* tetragonal PbSn<sub>2</sub>La in P4/mmm, no. 123: vdW-DF (remark: doubtful: it includes the strain energy of another functional's geometry) mixing enthalpy with respect to Pm-3m LaSn<sub>3</sub> and Pm-3m LaPb<sub>3</sub> 3.394 meV atom⁻¹